* orthorhombic La2TiO5: r2SCAN conduction-band density-of-states effective mass 4.3 m_e, 300 K effective density of conduction-band states NC 2.2e+20 per cm³, splitting between the lowest and second-lowest conduction bands 0.00 eV, hole effective mass mp* 3.1 m_e, density of states effective mass of holes 7.5 m_e, effective density of states in the valence band at room temperature 5.2e+20 per cm³
* Ga4GeS7 (space group Pc): r2SCAN conduction-band density-of-states effective mass 0.49 m_e, 300 K effective density of conduction-band states NC 8.5e+18 per cm³, splitting between the lowest and second-lowest conduction bands 0.07 eV, hole effective mass mp* 2.8 m_e, density of states effective mass of holes 4.1 m_e, effective density of states in the valence band at room temperature 2.1e+20 per cm³
* Cs2ZrIBr5 (space group I4mm): r2SCAN+rVV10 conduction-band density-of-states effective mass 5.0 m_e, 300 K effective density of conduction-band states NC 2.8e+20 per cm³, splitting between the lowest and second-lowest conduction bands 0.00 eV, hole effective mass mp* 1.2 m_e, density of states effective mass of holes 2.3 m_e, effective density of states in the valence band at room temperature 8.8e+19 per cm³
* Rb2CaSi4O10 (space group P-1): r2SCAN conduction-band density-of-states effective mass 0.50 m_e, 300 K effective density of conduction-band states NC 9e+18 per cm³, splitting between the lowest and second-lowest conduction bands 1.53 eV, hole effective mass mp* 11 m_e, density of states effective mass of holes 11 m_e, effective density of states in the valence band at room temperature 9.1e+20 per cm³
* SrTa2N4 (space group Cmcm): r2SCAN conduction-band density-of-states effective mass 0.56 m_e, 300 K effective density of conduction-band states NC 1e+19 per cm³, splitting between the lowest and second-lowest conduction bands 0.57 eV, hole effective mass mp* 0.98 m_e, density of states effective mass of holes 1.5 m_e, effective density of states in the valence band at room temperature 4.7e+19 per cm³
* Cs2IrO2Cl4 (space group I4/mmm): r2SCAN+rVV10 conduction-band density-of-states effective mass 4.7 m_e, 300 K effective density of conduction-band states NC 2.6e+20 per cm³, energy separation to the next conduction band of the same spin 0.64 eV, energy separation to the opposite-spin conduction band minimum 0.27 eV, hole effective mass mp* 24 m_e, density of states effective mass of holes 11 m_e
* KUH2Br8 (space group P-1): r2SCAN+rVV10 conduction-band density-of-states effective mass 21 m_e, 300 K effective density of conduction-band states NC 2.4e+21 per cm³, energy separation to the next conduction band of the same spin 0.00 eV, density of states effective mass of holes 22 m_e, effective density of states in the valence band at room temperature 2.5e+21 per cm³, VB1–VB2 splitting in the spin channel of the VBM 0.40 eV
* ordered K0.5Na2.5P (space group Immm): r2SCAN+rVV10 conduction-band density-of-states effective mass 0.13 m_e, 300 K effective density of conduction-band states NC 1.2e+18 per cm³, splitting between the lowest and second-lowest conduction bands 1.00 eV, hole effective mass mp* 1.1 m_e, density of states effective mass of holes 3.4 m_e, effective density of states in the valence band at room temperature 1.6e+20 per cm³
* GaSbS3 (space group P2_1/c): r2SCAN+rVV10 conduction-band density-of-states effective mass 2.3 m_e, 300 K effective density of conduction-band states NC 8.9e+19 per cm³, splitting between the lowest and second-lowest conduction bands 0.00 eV, hole effective mass mp* 1.2 m_e, density of states effective mass of holes 1.8 m_e, effective density of states in the valence band at room temperature 5.9e+19 per cm³
* Cs2KMn2Cl7 (space group I4/mmm): r2SCAN+U+rVV10 conduction-band density-of-states effective mass 4.7 m_e, 300 K effective density of conduction-band states NC 2.6e+20 per cm³, energy separation to the next conduction band of the same spin 0.00 eV, hole effective mass mp* 7.2 m_e, density of states effective mass of holes 8.5 m_e, effective density of states in the valence band at room temperature 6.2e+20 per cm³
* Ni2PdF6 (space group P-31m): r2SCAN+U conduction-band density-of-states effective mass 5.5 m_e, 300 K effective density of conduction-band states NC 3.2e+20 per cm³, energy separation to the next conduction band of the same spin 0.00 eV, energy separation to the opposite-spin conduction band minimum 2.06 eV, hole effective mass mp* 3.9 m_e, density of states effective mass of holes 5.2 m_e
* Cs3TlCo2F8 (space group P-3m1): r2SCAN+U conduction-band density-of-states effective mass 4.6 m_e, 300 K effective density of conduction-band states NC 2.5e+20 per cm³, energy separation to the next conduction band of the same spin 0.29 eV, density of states effective mass of holes 43 m_e, effective density of states in the valence band at room temperature 7e+21 per cm³, VB1–VB2 splitting in the spin channel of the VBM 0.00 eV
* Sr10Co2Fe3Mo5O30 (space group P-1): r2SCAN+U conduction-band density-of-states effective mass 4.4 m_e, 300 K effective density of conduction-band states NC 2.3e+20 per cm³, energy separation to the next conduction band of the same spin 0.00 eV, density of states effective mass of holes 15 m_e, effective density of states in the valence band at room temperature 1.5e+21 per cm³, VB1–VB2 splitting in the spin channel of the VBM 0.01 eV
* K3Cu3Nb2S8 (space group C2/c): r2SCAN+rVV10 conduction-band density-of-states effective mass 5.7 m_e, 300 K effective density of conduction-band states NC 3.5e+20 per cm³, splitting between the lowest and second-lowest conduction bands 0.00 eV, hole effective mass mp* 2.8 m_e, density of states effective mass of holes 5.4 m_e, effective density of states in the valence band at room temperature 3.2e+20 per cm³
* Rb2HoGaI6 (space group R-3): r2SCAN+rVV10 conduction-band density-of-states effective mass 1.6 m_e, 300 K effective density of conduction-band states NC 5.1e+19 per cm³, splitting between the lowest and second-lowest conduction bands 0.23 eV, hole effective mass mp* 1.2 m_e, density of states effective mass of holes 2.9 m_e, effective density of states in the valence band at room temperature 1.2e+20 per cm³
* Sr6Co(CN2)2N3 (space group P2_12_12): r2SCAN conduction-band density-of-states effective mass 1.1 m_e, 300 K effective density of conduction-band states NC 2.9e+19 per cm³, energy separation to the next conduction band of the same spin 0.04 eV, hole effective mass mp* 3.7 m_e, density of states effective mass of holes 6.5 m_e, effective density of states in the valence band at room temperature 4.1e+20 per cm³
* Li3BS3 (space group Pnma): r2SCAN conduction-band density-of-states effective mass 2.8 m_e, 300 K effective density of conduction-band states NC 1.1e+20 per cm³, splitting between the lowest and second-lowest conduction bands 0.00 eV, hole effective mass mp* 1.8 m_e, density of states effective mass of holes 3.4 m_e, effective density of states in the valence band at room temperature 1.5e+20 per cm³
* Eu3NbO7 (space group P-1): r2SCAN conduction-band density-of-states effective mass 16 m_e, 300 K effective density of conduction-band states NC 1.6e+21 per cm³, energy separation to the next conduction band of the same spin 0.00 eV, energy separation to the opposite-spin conduction band minimum 2.22 eV, hole effective mass mp* 11 m_e, density of states effective mass of holes 7.3 m_e
* C3H4N3ORbS3 (space group P-1): r2SCAN+rVV10 conduction-band density-of-states effective mass 4.1 m_e, 300 K effective density of conduction-band states NC 2.1e+20 per cm³, splitting between the lowest and second-lowest conduction bands 0.18 eV, hole effective mass mp* 6.1 m_e, density of states effective mass of holes 4.8 m_e, effective density of states in the valence band at room temperature 2.6e+20 per cm³
* BaSrMgAsP (space group Cmc21): r2SCAN+rVV10 conduction-band density-of-states effective mass 0.62 m_e, 300 K effective density of conduction-band states NC 1.2e+19 per cm³, splitting between the lowest and second-lowest conduction bands 0.55 eV, hole effective mass mp* 0.72 m_e, density of states effective mass of holes 0.93 m_e, effective density of states in the valence band at room temperature 2.2e+19 per cm³
* Cs3SnGe2Cl9 (space group P-3m1): r2SCAN+rVV10 conduction-band density-of-states effective mass 0.86 m_e, 300 K effective density of conduction-band states NC 2e+19 per cm³, splitting between the lowest and second-lowest conduction bands 0.00 eV, hole effective mass mp* 0.090 m_e, density of states effective mass of holes 0.083 m_e, effective density of states in the valence band at room temperature 6e+17 per cm³
* TlAgCuBr3 (space group P21/m): r2SCAN+rVV10 conduction-band density-of-states effective mass 0.48 m_e, 300 K effective density of conduction-band states NC 8.3e+18 per cm³, splitting between the lowest and second-lowest conduction bands 0.63 eV, hole effective mass mp* 5.4 m_e, density of states effective mass of holes 8.9 m_e, effective density of states in the valence band at room temperature 6.6e+20 per cm³
* RbBa2PtO4 (space group I4/mmm): r2SCAN conduction-band density-of-states effective mass 4.7 m_e, 300 K effective density of conduction-band states NC 2.5e+20 per cm³, energy separation to the next conduction band of the same spin 2.31 eV, hole effective mass mp* 6.4 m_e, density of states effective mass of holes 10 m_e, effective density of states in the valence band at room temperature 8e+20 per cm³
* Tl2TiO3 (space group Pnma): r2SCAN conduction-band density-of-states effective mass 0.45 m_e, 300 K effective density of conduction-band states NC 7.7e+18 per cm³, splitting between the lowest and second-lowest conduction bands 0.68 eV, hole effective mass mp* 3.3 m_e, density of states effective mass of holes 8.6 m_e, effective density of states in the valence band at room temperature 6.3e+20 per cm³
* CaZn2As2 (space group P-3m1): r2SCAN conduction-band density-of-states effective mass 0.40 m_e, 300 K effective density of conduction-band states NC 6.4e+18 per cm³, splitting between the lowest and second-lowest conduction bands 0.67 eV, hole effective mass mp* 0.34 m_e, density of states effective mass of holes 0.63 m_e, effective density of states in the valence band at room temperature 1.3e+19 per cm³
* Tl3Mn2Br2Cl5 (space group I4/mmm): r2SCAN+U+rVV10 conduction-band density-of-states effective mass 1.7 m_e, 300 K effective density of conduction-band states NC 5.7e+19 per cm³, energy separation to the next conduction band of the same spin 0.00 eV, hole effective mass mp* 7.5 m_e, density of states effective mass of holes 14 m_e, effective density of states in the valence band at room temperature 1.3e+21 per cm³
* LuWO4Cl (space group C2/m): r2SCAN conduction-band density-of-states effective mass 1.4 m_e, 300 K effective density of conduction-band states NC 4.3e+19 per cm³, splitting between the lowest and second-lowest conduction bands 0.42 eV, hole effective mass mp* 1.7 m_e, density of states effective mass of holes 9.1 m_e, effective density of states in the valence band at room temperature 6.9e+20 per cm³
* HPO3 (space group P2_1/c): r2SCAN+rVV10 conduction-band density-of-states effective mass 0.61 m_e, 300 K effective density of conduction-band states NC 1.2e+19 per cm³, splitting between the lowest and second-lowest conduction bands 0.66 eV, hole effective mass mp* 3.3 m_e, density of states effective mass of holes 11 m_e, effective density of states in the valence band at room temperature 8.6e+20 per cm³
* BiFe(SeO3)3 (space group P2_12_12_1): r2SCAN+U conduction-band density-of-states effective mass 16 m_e, 300 K effective density of conduction-band states NC 1.7e+21 per cm³, energy separation to the next conduction band of the same spin 0.00 eV, hole effective mass mp* 8.6 m_e, density of states effective mass of holes 9.3 m_e, effective density of states in the valence band at room temperature 7.1e+20 per cm³
* CsScPo2 (space group P63/mmc): r2SCAN+rVV10 conduction-band density-of-states effective mass 1.6 m_e, 300 K effective density of conduction-band states NC 5.3e+19 per cm³, splitting between the lowest and second-lowest conduction bands 0.06 eV, hole effective mass mp* 0.45 m_e, density of states effective mass of holes 1.7 m_e, effective density of states in the valence band at room temperature 5.4e+19 per cm³
* C8H10O4 (space group P-1): r2SCAN+rVV10 conduction-band density-of-states effective mass 3.8 m_e, 300 K effective density of conduction-band states NC 1.9e+20 per cm³, splitting between the lowest and second-lowest conduction bands 2.36 eV, hole effective mass mp* 2.0 m_e, density of states effective mass of holes 2.9 m_e, effective density of states in the valence band at room temperature 1.2e+20 per cm³
* V2O5 (space group P21/c): r2SCAN+rVV10 conduction-band density-of-states effective mass 2.0 m_e, 300 K effective density of conduction-band states NC 7.1e+19 per cm³, splitting between the lowest and second-lowest conduction bands 0.00 eV, hole effective mass mp* 6.5 m_e, density of states effective mass of holes 14 m_e, effective density of states in the valence band at room temperature 1.4e+21 per cm³